Calculated properties

cubic AgCuNiBi in #216; LDA; mean density of states in a window of roughly ±0.2 eV centred on E<sub>F</sub>: 0.342 states/eV per atom; average electron speed at the Fermi level: 6.335 10⁵ m/s
cubic NiAl (nickel monoaluminide) in #198; PBE; volumetric mass density: 5.747 g/cc; mean nearest-neighbor separation: 2.415 Å; a-axis lattice constant: 4.626 Å; average of the 7 shortest interatomic distances from the Ni site: 2.479 Å [experiment: NiAl (Pm-3m): density = 5.9 g/cm³ (298 K)]
orthorhombic TaTi<sub>3</sub>Si<sub>4</sub> in #47, +1.5% (001) biaxial strain; PBEsol; V/N: 14.7 Å^3/atom
TaMo in Pm-3m; MS2; theoretical band gap: 0.00 eV
Ti2CN in R-3m, on the lattice of Hf2CN; revPBE; mean density of states in a window of roughly ±0.2 eV centred on E<sub>F</sub>: 0.453 states/eV per atom; average electron speed at the Fermi level: 4.590 10⁵ m/s
tetragonal Al<sub>4</sub>PSbAs<sub>2</sub> in #82, +2.4% equibiaxial strain in (110), other strain components zero; PBEsol (remark: doubtful); average electron effective mass: 0.17 m_e
hexagonal NbC (niobium monocarbide) in #187; PBE+rVV10L; formation energy from the elements: -0.21 eV atom⁻¹ [experiment: NbC (NaCl type, Fm-3m): formation enthalpy = -33 kcal/mol, or -0.716 eV/atom (298 K)]
MoReS<sub>2</sub>Se<sub>2</sub>, 2D form, in-plane strain: -0.8%, biaxial; PET-OMat-S (machine-learned potential); energy relative to the unstrained structure: 1.330 meV/atom; mean normal membrane stress (tension positive): -0.916 N/m